First-principles data

## diamond cubic Si, F interstitial defect adjacent to the vacancy, charge -1, spin 1, about C3v symmetry, nucleus: Si with 4 Si at 2.36 to 2.37 Å, 2.36 Å from the atom with the most spin, mean of 6 alike
DD-PBE0 on HSE06 geometries results
net spin on the atom (in its Voronoi cell): 0.040 electrons